- orthorhombic Ge4Se9 (Pca21, no. 29), As dopant on a Se site (As_Se), on the 4a site, fractional coordinates 0.15, 0.3, 0.09: r2SCAN+rVV10 with HSE06 band edges (+/0) thermodynamic transition level above the valence band edge 0.65 eV, (+/0) thermodynamic transition level below the conduction band edge 1.62 eV, (0/−) thermodynamic transition level above the valence band edge 1.36 eV, (0/−) thermodynamic transition level below the conduction band edge 0.91 eV
- CuWxMo1−xO4 (x = 0.5) (P-1, no. 2), random substitutional alloy: r²SCAN mean atomic volume 11.1 Å³ per atom
- triclinic Y3BiO7 (P-1, no. 2), Y-on-Bi antisite (Y_Bi), crystallographic site 1b, atomic coordinates (0, 0, 0.5): r2SCAN with HSE06 band edges (remark: further charges may be stable) PL FWHM (300 K, electron capture, initial charge -1) 0.66 eV
- Zr3RuO (Cmcm), (021) surface, ending in half a plane of O over Zr: r²SCAN out-of-plane displacement of outer oxygen atoms (positive away from the slab centre) -0.35 Å
- V0.75Fe1.25O3 (R-3c), random alloy: r2SCAN+U mean atomic volume 10.2 Å³ per atom
- cristobalite-type BPO4 (I-4), (100) surface, ending in half a plane of O over O, from the bulk band edges: HSE ionisation energy 11.70 eV
- YOF (yttrium oxyfluoride), N_i migration, rhombohedral, -3 charge state: RPA+ on r2SCAN's orbitals (remark: In r2SCAN a form with the displaced host atom further from the guest, or the host further rearranged, lies up to 0.5 eV below the lowest compact form; In r2SCAN the search met a form with two or more host atoms on other elements' sites, 1.3 eV under the path's top; this method missed its lab check) activation energy for migration in the (0 0 1) plane 2.30 eV
- (010) orthorhombic lithium titanyl phosphate surface, top layer half a plane of Li, then O, from the bulk band edges: r²SCAN ionisation energy 6.95 eV
- (100) rocksalt strontium sulfide surface (Fm-3m, no. 225), top layer SrS, then SrS: r2SCAN+rVV10 surface energy γ 0.57 J/m2
- hexagonal ScAl3C3 (P63/mmc, no. 194), Al-on-Sc antisite (Al_Sc), under the most favorable growth conditions for the defect: r2SCAN with HSE06 band edges formation energy for EF in the middle of the band gap 0.86 eV
- hexagonal CaIn2P2 (P63/mmc, no. 194), Si dopant on a P site (Si_P), under the most favorable growth conditions for the defect: r2SCAN with HSE06 band edges formation energy at the VBM for charge state 0 0.85 eV, formation energy at the VBM for charge state -1 0.86 eV
- cubic ordered Mg0.125Cd0.875Te (F-43m, no. 216), Cd self-interstitial (Cd_i): r2SCAN+rVV10 with HSE06 band edges (remark: further charges may be stable) number of unpaired electrons (q = +2) 0.00, number of unpaired electrons (q = +1) 1
- CuCrS2 (R3m): r²SCAN E_f -0.77 eV per atom
- Zr6FeAl2 (P-62m), (10-10) surface, ending in Zr over Al: r²SCAN isotropic part of the surface stress tensor (positive for tension) 1.2 N/m
- (10-10) hexagonal vanadium disilicide surface, top layer 2 Si, then Si: r²SCAN vacuum work function 4.41 eV [measured: VSi2 (P6222): work function = 3.2 eV (298 K)]
- (110) thortveitite-type magnesium pyroarsenate surface, top layer 2 O, then Mg, from the bulk band edges: r²SCAN EA 3.77 eV
- trigonal Sr3Cu2Cd2As4 (P-3m1, no. 164), neutral vacant Cu site (Va_Cu), Cu-rich: r²SCAN defect formation energy (no ionic relaxation) 0.14 eV
- alpha-quartz silica (P3221, no. 154), N-Li pair (N_O–Li_i): HSE association energy for Fermi level at the valence band maximum (positive if bound) -1.17 eV, association energy for Fermi level in the middle of the gap (positive if bound) 1.57 eV, association energy for neutral defects (positive if bound) 5.26 eV
- tetragonal MgBeSi2P4 (I-4, no. 82), vacant Si site (Va_Si), Wyck. 2d, x/a = 0, y/b = 0.5, z/c = 0.75: r2SCAN with HSE06 band edges number of unpaired electrons (q = +2) 0.00, number of unpaired electrons (q = +1) 1, number of unpaired electrons (q = 0) 0.00
- orthorhombic Y2Mo3O12 (Pbcn), (100) surface, ending in O over O and MoO, from the bulk band edges: r²SCAN ionisation energy 8.40 eV
- (010) orthorhombic Eu2AuGe3 surface (Fmmm, no. 69), top layer half a plane of Eu, then AuGe3: r²SCAN surface energy γ 1.10 J/m2
- C10H14Cl4CoN4 (C2/c): r2SCAN+rVV10 mean atomic volume 11.3 Å³ per atom
- orthorhombic TeO2 (tellurium dioxide) (Fdd2, no. 43), Sb dopant on a Te site (Sb_Te): HSE (remark: further charges may be stable) (+/−) thermodynamic transition level above the valence band edge 1.25 eV, (+/−) thermodynamic transition level below the conduction band edge 3.15 eV
- (001) orthorhombic Ba7Ga4Sb9 surface (Pmmn, no. 59), top layer Sb, then Ba, Ba2Sb4, 2 Ga and 2 Ga: r2SCAN+rVV10 isotropic part of the surface stress tensor (positive for tension) 0.0 N/m